Simulation summary

formula  space group  method  CIELAB lightness L*  a* value  b* (CIELAB color)  colour coordinate C* (CIELAB)
NbVCoPt  Pmmm  r2SCAN  81  1  1  2